clean Mo(110), one impact of a neutral 25 eV F atom, incident along the normal, on a line that passes 0.87 Å from Mo at the top and 0.84 Å from Mo 2.1 Å below the top, slab at 0 K by r2SCAN molecular dynamics (remark: not checked against measurements; one trajectory, not a mean) => kinetic energy of the scattered F 10.04 eV, scattered F energy normalized to its incident energy 40.1 %, outgoing angle of the reflected fluorine atom with respect to the surface normal 61 deg, angular deflection of the scattered fluorine from its initial direction 119 deg